When ordered CdS0.5Te0.5 (P3m1) is calculated with Stillinger-Weber (force field) (remark: without LO-TO splitting), the highest zone-center phonon is 347 cm⁻¹.